DFT results

Q: What does DFT (r2SCAN) give for the L12 NbRh3(221) surface?
A: The surface formation energy is 2.74 J/m².

Task: estimate the DFT (r2SCAN) result for the HfLa2LiO9TiY(11-1) surface [P-1].
Answer: surface formation energy 1.28 J/m²